crystal, space group, system, theory, remark, result
Pd5Au, C2/m, "(100) surface, 4.5 Å film", HSE12, -, electron work function 5.2 eV
KScS2, R-3m, "substitutional N impurity at the S site, dopant: N, 12.5%", r²SCAN, -, computed largest Eg near the Fermi energy 2.221 eV; computed energy gap between occupied and unoccupied states 0.000 eV
Zr4InGeN2, P-6m2, "(11-20) surface, 8.1 Å film", GGA-PBEsol, -, specific surface energy 1.9 J m⁻²
Ca2MnNi3As4, C222, "P substituting for As (site 1 of 3), 1 in 12", r²SCAN, -, DOS within ~0.4 eV of EF 0.394 states/eV per atom; spin polarization around the Fermi energy 13.38 %; total spin moment per cell 11.15 Bohr magnetons; maximum site-projected spin moment 3.712 Bohr magnetons
ordered Ba0.5Ca0.5As, P-6m2, "(11-20) slab, slab thickness = 14.2 Å", r²SCAN, -, electron work function 2.7 eV
LaPd3In2, P63/mmc, "neutral missing In atom, 36-atom cell, μi = μi(pure element)", r2SCAN+SOC, -, formation enthalpy 2.0 eV
TaW3S2Se6, P3m1, "neutral missing Se atom (site 2 of 6), supercell size: 36 atoms", LAK, "doubtful: the average over energy may be far from the value at the Fermi level itself, and can even change the other way", DOS within ~0.4 eV of EF 0.197 states/eV per atom
PrNi2Ge2, I4/mmm, "substitutional La impurity at the Pr site, 1 in every 5 substituted", MACE-MPA-0 (machine-learned potential), -, energy of substitution 0.0 eV
Pu4Bi3Sb, Pm-3m, -, PBEsol+SOC, -, DOS within ~0.4 eV of EF 2.765 states/eV per atom; maximum site-projected spin moment 4.703 Bohr magnetons; magnitude of the largest atomic orbital magnetic moment 2.988 Bohr magnetons; excess enthalpy over a mechanical mixture of Fm-3m PuBi and Fm-3m PuSb 5.019 meV atom⁻¹
ordered Cd0.75Zn0.25S, Pm, -, rev-vdW-DF2, -, computed largest Eg near the Fermi energy 1.037 eV; computed energy gap between occupied and unoccupied states 1.037 eV
Y4Co3Ga, Pmm2, -, WC, -, net spin moment 0.1 μ_B/atom
Sr3CaFe4O12, Amm2, "neutral O vacancy (site 5 of 5), 40-atom cell", r2SCAN+rVV10, -, DOS within ~0.4 eV of EF 0.186 states/eV per atom; spin polarization around the Fermi energy 1.03 %; total spin moment per cell 33.04 Bohr magnetons; maximum site-projected spin moment 3.450 Bohr magnetons
Co3PtPd2, P3m1, "substitutional Zn impurity at the Pd site (site 1 of 2), dopant: Zn, 25%", PBEsol+DMFT, -, highest long-lived on-site d-electron moment in the paramagnetic (PM) phase 1.809 Bohr magnetons; largest instantaneous d-shell moment m_inst 1.958 Bohr magnetons
Mg2CdSe2Te, Cmc21, "(100) slab, slab thickness = 19.6 Å", PET-OMAD-S (machine-learned potential), -, specific surface energy 0.4 J m⁻²
Sc5SeS5, P-1, "(010) slab, slab thickness = 16.4 Å", GGA-PBEsol, -, electron work function 3.6 eV
Ni5SiSe2, -, "neutral Ni on the Se site in a sheet, 32-atom cell, μi = μi(pure element)", optB86b-vdW, doubtful: it includes the strain energy of another functional's geometry, formation enthalpy 2.9 eV
SrSnS2, P21/m, "(010) surface, 4.1 Å film", GGA-PBEsol, -, conduction band minimum below the vacuum level 2.6 eV
ordered Cd0.6Zn0.4Se0.8Te0.2, Imm2, "neutral Te on the Cd site (next to 2 Se and 2 Te), supercell size: 30 atoms", DFT-LDA, "doubtful: the moment doesn't fit the electron count, so bands are partly filled on this k-mesh", total spin moment per cell 0.554 Bohr magnetons; maximum site-projected spin moment 0.147 Bohr magnetons
BeZnSn2As4, I-4, -, PET-MAD-S 1.6 (machine-learned potential), -, elastic tensor component C44 49.03 GPa; Poisson's ratio νH in the Hill approximation 0.243; polycrystalline longitudinal sound velocity 4.549 km s⁻¹; polycrystalline transverse sound velocity 2.649 km s⁻¹; Debye temperature from elastic constants 304.3 K
RuRh2Pd, R-3m, -, r²SCAN, -, DOS within ~0.2 eV of EF 0.979 states/eV per atom; average band velocity magnitude at EF 5.232 10⁵ m/s
Pb3Sn2SSe4, I4/mmm, "(100) surface, 8.5 Å film", r²SCAN, -, specific surface energy 0.2 J m⁻²
SnGe11, Pm, "substitutional Sb impurity at the Ge site (site 1 of 11), 1 in every 44 substituted", r2SCAN+SOC, doubtful: it includes the strain energy of another functional's geometry, energy of substitution 0.7 eV
AlB2-type TiB2, P6/mmm, "substitutional Al impurity at the Ti site, 1 in every 8 substituted", HSEsol, -, DOS within ~0.4 eV of EF 0.099 states/eV per atom
RaCrS2, P4/nmm, "(100) slab, slab thickness = 9.2 Å", r²SCAN, -, net spin moment 1.0 μ_B/atom